DFT results

* a-InGaZnO4 at a low density of 4.75 g/cm³, O atom (bonded to 3 In and 1 Zn; 2.61 Å from the defect) at an O vacancy holding one H (charge +1; as H on metal; the missing O was bonded to 1 In, 2 Ga and 1 Zn; nearest metals Ga at 1.9 Å, Ga at 2.2 Å, In at 2.3 Å, Zn at 2.5 Å and Ga at 3.0 Å): HSE06 on r2SCAN geometries (remark: such values missed their lab check; a learned potential made the glass; the sign means little, as η is near 1) oxygen-17 quadrupolar coupling C_Q -2.06 MHz
* near-interfacial V_O defect containing 2 added F atoms, a-Al2O3 on a-In3GaZn2O8, 0.6 angstroms inside the In3GaZn2O8 (amorphous) from interface 2: HSE06 (remark: one site in one model; a lower structure may be missing; not checked against measurements) total binding energy with respect to 2 isolated F atoms (positive = stable), Fermi level at the a-In3GaZn2O8 valence band edge 5.08 eV, EB (positive = exothermic binding) from 2 atomic F, midgap EF in a-In3GaZn2O8 7.34 eV, binding energy of 2 F relative to free atoms (positive = bound), with the Fermi level at the conduction band minimum of amorphous In3GaZn2O8 9.60 eV
* reaction Mo((CH3)3CN)2* → Mo(CH3C(CH2)(CH3)N)((CH3)3CN)* + H* on Si-terminated Mo3Si(110): harmonic transition-state theory on r2SCAN+rVV10//rev-vdW-DF2 (remark: the same calculation in rev-vdW-DF2 missed its lab check on barriers) log10(kf/s⁻¹) at 200 °C 2.5, log10(kf/s⁻¹) at 300 °C 4.2, log10(kf/s⁻¹) at 400 °C 5.5, log10 kb (s⁻¹ per site, unit coverages) at 300 °C 8.3
* PCl3 adsorbed on bare Ge(100), with buckled dimers (p(2×2)), coverage 0.78 per nm², reacted: split into PCl2 (on Ge) and Cl (on Ge), 1 P-Cl bond opened: rev-vdW-DF2//r2SCAN+rVV10 (remark: the same calculation in r2SCAN+rVV10 missed its lab check; other products may be lower) adsorption energy of the reacted state relative to the gas-phase molecule (negative if exothermic) -2.04 eV
* zinc-blende GaAs [F-43m], P on Ga's site, charge +1, 1 unpaired electron: r2SCAN P off-site displacement Δr 0.01 Å
* amorphous Al2O3 with 7.2 OH per nm², reaction [C2H5O]* + Mo(PhEt)2 → [C2H5O]Mo(PhEt)* + PhEt (Mo(PhEt)2 = bis(ethylbenzene)molybdenum) at a full inhibitor layer of ethanol (bound by EtOH + OH* → C2H5O* + H2O; 5.4 per nm²), less one molecule per cell,, 1.11 nm² cell, gas at 10 Pa: transition-state theory on HSE06-D3(BJ)//r2SCAN+rVV10 (remark: not checked against measurements; crowded by its periodic images; from a constrained structure, not a true saddle; one patch of a glass that a learned potential made; the separated products may be too high; the slab has a lower form; the top may be a constrained point on the way into the layer; with estimated vibrations) lg(r_net / s⁻¹) per site, competing pathways excluded, T = 150 °C -28.7, lg(r_net / s⁻¹) per site, competing pathways excluded, T = 250 °C -23.7, lg(r_net / s⁻¹) per site, competing pathways excluded, T = 350 °C -20.3
* zinc-blende GaP [F-43m, #216], substitutional tungsten on the gallium site (WGa), [defect] = 1×10²⁰ cm⁻³, q = -1, ignoring scattering from mobile carriers: r2SCAN + T-matrix and Boltzmann transport (remark: this method missed its lab check on dopants that give free carriers; the defect's scattering is probably a little low) mean phonon-defect scattering rate τ⁻¹ at 0.5 THz from the force-constant perturbation VK alone 0.0027 ns⁻¹, mean phonon-defect scattering rate τ⁻¹ at 1 THz from the force-constant perturbation VK alone 0.039 ns⁻¹, mean phonon-defect scattering rate τ⁻¹ at 1.5 THz from the force-constant perturbation VK alone 0.20 ns⁻¹, mean phonon-defect scattering rate τ⁻¹ at 2 THz from the force-constant perturbation VK alone 1.2 ns⁻¹, mean phonon-defect scattering rate τ⁻¹ at 3 THz from the force-constant perturbation VK alone 23 ns⁻¹
* BaRh2P2 [I4/mmm, #139], r2SCAN-relaxed structure: LAK + Boltzmann transport with a constant relaxation time (remark: the same calculation in r2SCAN missed its lab check on Hall coefficients for a constant mean free path; a component's sign depends on the scattering that is assumed) ordinary Hall coefficient R0 at 295 K in a weak field parallel to a (negative for electron-like carriers) -0.531 ×10⁻¹⁰ m³/C, ordinary Hall coefficient R0 in the low-field limit (T = 295 K, H ∥ c, negative for electrons) 0.497 ×10⁻¹⁰ m³/C, ordinary Hall effect (OHE) coefficient averaged over orientations at 295 K (weak field, negative for electrons) -0.189 ×10⁻¹⁰ m³/C